Computed values

bare Ru(0001), band of the scissor of CH2 bonded to C and two Ru (2 modes per cell) at the reacting site after the step Et* → CH2=CH2* + H* (earlier: Et is adsorbed alone), 1.0 nm² cell by r2SCAN+rVV10 (remark: such values missed their lab check in r2SCAN+rVV10; the product may have lower forms) => harmonic wavenumber (intensity-weighted mean) 1432 cm-1, harmonic wavenumber with D in place of H 1175 cm-1
ZrHCpCl2 adsorbed on Al-terminated D023-ZrAl3(110) by RPBE//rev-vdW-DF2 (remark: the same calculation in rev-vdW-DF2 missed its lab check) => formation energy (against Zr(s), CH4(g), HCl(g) and H2(g)) 1.61 eV
H atom trapped in an O vacancy in amorphous In-Ga-Sn-Zn oxide (In:Ga:Sn:Zn = 2:1:1:2), averaged over sites by r2SCAN + transition-state theory (remark: a learned potential made the glass; not checked against measurements; in r2SCAN it would probably ionise first at some sites) => log10 of the lowest-barrier hop's rate per second (charge +1, from H on metal to a hydroxyl, at 100 °C) -2.8, log10 of the lowest-barrier hop's rate per second (charge +1, from H on metal to a hydroxyl, at 250 °C) 1.7, log10 of the lowest-barrier hop's rate per second (charge +1, from H on metal to a hydroxyl, at 400 °C) 4.3
bare Ta(110), Ru atom (in ORu; bonded to O, and to 2 Ta of the surface) of reacted RuO4 (split into ORu (on Ta) and 3 × O (on Ta)), coverage 0.81 per nm² by RPBE ΔSCF on r2SCAN+rVV10 geometries (remark: its lab check passed, but had no case like this; its calibration, in a metal, may not carry over; other products may be lower; less sure for a transition metal in a compound) => core-level Ru 3d5/2 binding energy (from the Fermi level, calibrated to one measured line) 279.02 eV